Simulation summary

gaseous TaF4(OtBu), name: (tert-butoxo)tetrafluorotantalum / ωB97M-V//ωB97X-D3(BJ) / cation energy change on optimisation from the neutral molecule's geometry (cation isomerises): -1.85 eV
aqueous cleavage of the Si-N bond of Si(OH)3-NH2 (a cluster model of silicon nitride) by water (helped by NH4⁺), 3 additional explicit H₂O, etchant at 1 mol L⁻¹, associative reaction path / LC-ωPBE-D3(BJ)/SMD//B3LYP-D4 (remark: this method missed its lab check) / Gibbs free energy of the reactant complex relative to the separated reactants at 25 °C: 25.0 kJ/mol / Gibbs free energy difference ΔG at 25 °C of transition state 1 (Si-O formation accompanied by H transfer) with respect to the sum of the isolated reactants: 35.4 kJ/mol / G(first intermediate, adduct) − G(separated reactants) at 25 °C: 30.7 kJ/mol / relative Gibbs energy of TS2 (2 H transfers, 25 °C, separated reactants = 0): 27.0 kJ/mol / G_rel of intermediate 2 (adduct, 25 °C, reference: reactants at infinite separation): -3.4 kJ/mol / free energy of the third transition state (Si-N bond breaking) with respect to the isolated reactants at 25 °C: 13.6 kJ/mol
the reaction SiClN(CH3)2* → N(CH3)2* + SiCl* on Si-terminated ZrSi2(021) (axes c < a < b) / rev-vdW-DF2 (remark: this method missed its lab check) / barrier height from the adsorbed reactant to the transition state: 0.40 eV
breakdown of CF₂C(O)CC(CF)O already adsorbed on copper (111) into CF₂C(O)CCO* and CF* / rev-vdW-DF2 (remark: this method missed its lab check) / barrier height from the adsorbed reactant to the transition state: 0.93 eV
breaking of the silicon-silicon bond in SiH₂(OH)-Si(SiH₃)₃ (a molecular model of silicon) by liquid water, 3 additional explicit water molecules, pure water, direct pathway without an adduct / LC-ωPBE-D3(BJ)/SMD//B3LYP-D4 (remark: this method missed its lab check) / Gibbs free energy of the reactant complex relative to the separated reactants at 25 °C: 12.3 kJ/mol / free energy of the first transition state (Si–O bond formation, Si–Si bond breaking and hydrogen transfer) with respect to the isolated reactants at 25 °C: 86.5 kJ/mol / ΔG(INT) relative to isolated reactants (bond cleaved, new group on central atom, T = 25 °C): 62.9 kJ/mol / Gibbs free energy of the product complex relative to the separated reactants at 25 °C: -62.0 kJ/mol
a shorted capacitor of tetragonal (P4mm) BaTiO3 (001) between TiN(001) electrodes, 17 cation planes thick, ending in TiO2, rock-salt TiN strained to fit the film, abrupt single-domain model / PBEsol on r²SCAN+rVV10 geometries (remark: the same calculation in r2SCAN+rVV10 missed its lab check; the electrode is strained by up to 6.1%; carriers spilled into the film in r2SCAN+rVV10, so barriers and fields reflect a pinned band edge, not the interface; includes any change in the interface's bonding) / Φ_n(P away from electrode) − Φ_n(P toward electrode): 0.18 eV
bixbyite In2O3 (Ia-3), N on O's site, charge +3, spin 1, about C1 symmetry, nucleus: N with 1 O at 1.26 Å and 1 In at 2.32 Å, part of the defect and with the most spin / r²SCAN on HSE06 geometries / C_Q(¹⁴N): 2.19 MHz / net spin within the atom's Voronoi cell: 1.197 electrons
a free-standing (112) film of 8 cation layers cut from tetragonal (P42/nmc) HfO2, indexed on a 3.6 × 3.6 × 5.2 Å cell, with 3 × (O replaced by 2 F) on each face per 36 Å² cell / r²SCAN on r²SCAN+rVV10 geometries (remark: not checked against measurements; the film left that phase as it relaxed, and what it became depends on the search) / slab excess energy over the bulk crystal and isolated HF and H₂O at 0 K, divided by the combined area of both faces: -1.379 J m⁻² / total energy referenced to the monoclinic (P21/c) bulk crystal and isolated HF and H₂O at T = 0 K: -243.7 meV per cation / E_sub per substitution of 2 F for one O on the pristine slab, using HF and producing H₂O (negative when energetically favoured): -2.431 eV / magnitude of the vacuum potential step across the slab: 0.01 eV